amorphous In-Ga-Zn-O (In:Ga:Zn = 2:1:3), O atom (bonded to 3 In; 2.93 Å from the defect) at an O vacancy holding two H (charge 0; as two H on metals; the missing O was bonded to 1 Ga and 3 Zn; nearest metals Zn at 1.9 Å, Zn at 2.0 Å, Zn at 2.5 Å, Ga at 3.2 Å and Zn at 3.3 Å) | HSE06 on r2SCAN geometries (remark: such values missed their lab check; a learned potential made the glass) | ¹⁷O quadrupole coupling constant (C_Q): 5.49 MHz
amorphous In-Ga mixed oxide with a molar In-to-Ga ratio of 1:5, O atom (bonded to 3 Ga; 2.07 Å from the defect) at an O vacancy with two H 3.9 and 4.1 Å away (charge 0; as two H on metals; the missing O was bonded to 3 Ga; the metals nearest to the vacant site are Ga at 2.1 Å, Ga at 2.1 Å, Ga at 2.8 Å, Ga at 2.9 Å and Ga at 2.9 Å) | LAK on r2SCAN geometries (remark: such values missed their lab check; a learned potential made the glass; includes a lasting rearrangement of the glass) | ¹⁷O quadrupole coupling constant (C_Q): 5.41 MHz
amorphous In-Ga mixed oxide with a molar In-to-Ga ratio of 3:1, O atom (bonded to 2 In and 1 Ga; 3.35 Å from the defect) at interstitial H (charge -1; as a hydroxyl; nearest metals Ga at 2.3 Å, In at 2.7 Å, In at 2.8 Å, In at 2.9 Å and In at 3.1 Å) | r2SCAN (remark: such values missed their lab check; a learned potential made the glass; metals trap two of the electrons, and in HSE06 such forms are almost never as stable as charge +1; includes a lasting rearrangement of the glass) | ¹⁷O quadrupole coupling constant (C_Q): 4.48 MHz | EFG asymmetry parameter η: 0.13
amorphous In-Ga mixed oxide with a molar In-to-Ga ratio of 2:1, O atom (bonded to 2 In and 1 Ga; to 3 In and 1 Ga without the defect; 3.78 Å from the defect) at an O vacancy with one H 4.3 Å away (charge -1; as H on metal; the missing O was bonded to 2 In and 1 Ga; the metals nearest to the vacant site are In at 1.8 Å, In at 2.0 Å, In at 2.2 Å, In at 2.3 Å and In at 3.8 Å) | r2SCAN (remark: such values missed their lab check; a learned potential made the glass; it may ionize in a larger cell; metals trap two of the electrons, and in HSE06 such forms are almost never as stable as charge +1) | ¹⁷O quadrupole coupling constant (C_Q): 4.39 MHz | EFG asymmetry parameter η: 0.26
amorphous In-Ga-Zn-O (In:Ga:Zn = 3:2:1), O atom (bonded to 2 In and 2 Zn; 3.71 Å from the defect) at an O vacancy holding one H (charge -1; as H on metal; the missing O was bonded to 2 In, 1 Ga and 1 Zn; nearest metals Ga at 1.9 Å, Zn at 2.1 Å, In at 2.2 Å, In at 2.4 Å and In at 3.6 Å) | HSE06 on r2SCAN geometries (remark: such values missed their lab check; a learned potential made the glass; it may ionize in a larger cell; metals trap two of the electrons, and in HSE06 such forms are almost never as stable as charge +1) | ¹⁷O quadrupole coupling constant (C_Q): -1.81 MHz
amorphous In-Ga-Zn-O (In:Ga:Zn = 1:4:1), O atom (bonded to 2 In and 1 Ga at 1.87 to 2.15 Å), quenched, defect-free, sample ID 6 | HSE06 on r2SCAN geometries (remark: such values missed their lab check; a learned potential made the glass) | ¹⁷O quadrupole coupling constant (C_Q): 6.15 MHz
amorphous Ga-Zn mixed oxide with a molar Ga-to-Zn ratio of 1:1, O atom (bonded to 1 Ga and 3 Zn; 2.77 Å from the defect) at interstitial H (charge -1; as H on metal; nearest metals Zn at 1.7 Å, Zn at 1.8 Å, Zn at 2.3 Å, Zn at 2.4 Å and Zn at 2.7 Å) | r2SCAN (remark: such values missed their lab check; a learned potential made the glass; usually not the lowest form at this charge; includes a lasting rearrangement of the glass) | ¹⁷O quadrupole coupling constant (C_Q): 3.50 MHz | EFG asymmetry parameter η: 0.50
amorphous Ga-Zn mixed oxide with a molar Ga-to-Zn ratio of 2:1, O atom (bonded to 2 Ga and 1 Zn at 1.81 to 2.00 Å), quenched, defect-free, sample ID 7 | r2SCAN (remark: such values missed their lab check; a learned potential made the glass) | ¹⁷O quadrupole coupling constant (C_Q): 5.69 MHz | EFG asymmetry parameter η: 0.58
amorphous In-Ga-Zn-O (In:Ga:Zn = 2:3:1), O atom (bonded to 1 In and 2 Ga; 2.84 Å from the defect) at interstitial H (charge +1; as a hydroxyl; nearest metals Ga at 2.3 Å, Ga at 2.6 Å, In at 2.6 Å, In at 3.0 Å and Ga at 3.0 Å) | HSE06 on r2SCAN geometries (remark: such values missed their lab check; a learned potential made the glass) | ¹⁷O quadrupole coupling constant (C_Q): 5.46 MHz
amorphous In-Zn mixed oxide with a molar In-to-Zn ratio of 1:3, O atom (bonded to 1 In and 3 Zn; 3.94 Å from the defect) at an O vacancy (charge 0; the missing O was bonded to 2 In and 1 Zn; nearest metals Zn at 1.2 Å, In at 1.9 Å, In at 2.1 Å, Zn at 3.2 Å and Zn at 3.4 Å) | HSE06 on r2SCAN geometries (remark: such values missed their lab check; a learned potential made the glass; the sign means little, as η is near 1) | ¹⁷O quadrupole coupling constant (C_Q): -3.04 MHz
amorphous In-Ga-Zn oxide (In:Ga:Zn = 4:1:1), O atom (bonded to 3 In; 3.03 Å from the defect) at an O vacancy (charge +2; the missing O was bonded to 3 In and 1 Ga; nearest metals Ga at 2.3 Å, In at 2.6 Å, In at 2.6 Å, In at 2.6 Å and Zn at 2.7 Å) | r2SCAN (remark: such values missed their lab check; a learned potential made the glass) | ¹⁷O quadrupole coupling constant (C_Q): 4.93 MHz | EFG asymmetry parameter η: 0.49
amorphous In-Zn mixed oxide with a molar In-to-Zn ratio of 5:1, O atom (bonded to 4 In; 3.92 Å from the defect) at an O vacancy holding two H (charge +2; as one H on metal and a hydroxyl; the missing O was bonded to 2 In and 1 Zn; nearest metals Zn at 1.9 Å, In at 2.3 Å, In at 2.5 Å, Zn at 2.7 Å and In at 3.4 Å) | HSE06 on r2SCAN geometries (remark: such values missed their lab check; a learned potential made the glass) | ¹⁷O quadrupole coupling constant (C_Q): -1.93 MHz
amorphous In-Zn mixed oxide with a molar In-to-Zn ratio of 1:5, O atom (bonded to 4 Zn; 3.17 Å from the defect) at interstitial H (charge +1; as a hydroxyl; nearest metals Zn at 2.4 Å, Zn at 2.4 Å, Zn at 2.5 Å, Zn at 2.8 Å and Zn at 2.8 Å) | LAK on r2SCAN geometries (remark: such values missed their lab check; a learned potential made the glass) | ¹⁷O quadrupole coupling constant (C_Q): 3.67 MHz
amorphous In-Zn oxide (In:Zn = 2:1), O atom (bonded to 2 In and 1 Zn; 3.35 Å from the defect) at interstitial H (charge +1; as a hydroxyl; nearest metals Zn at 2.4 Å, Zn at 2.5 Å, In at 2.6 Å, Zn at 2.6 Å and Zn at 3.0 Å) | r2SCAN (remark: such values missed their lab check; a learned potential made the glass) | ¹⁷O quadrupole coupling constant (C_Q): 4.59 MHz | EFG asymmetry parameter η: 0.16
amorphous In-Ga oxide (In:Ga = 1:1), O atom (bonded to 2 In and 1 Ga; 3.10 Å from the defect) at an O vacancy (charge 0; the missing O was bonded to 3 In and 1 Ga; nearest metals Ga at 1.5 Å, In at 2.0 Å, In at 2.4 Å, In at 2.5 Å and Ga at 3.5 Å) | LAK on r2SCAN geometries (remark: such values missed their lab check; a learned potential made the glass) | ¹⁷O quadrupole coupling constant (C_Q): 4.18 MHz
amorphous Ga-Zn mixed oxide with a molar Ga-to-Zn ratio of 1:2, O atom (bonded to 2 Ga and 1 Zn at 1.84 to 1.89 Å), quenched, defect-free, sample ID 4 | HSE06 on r2SCAN geometries (remark: such values missed their lab check; a learned potential made the glass) | ¹⁷O quadrupole coupling constant (C_Q): 5.17 MHz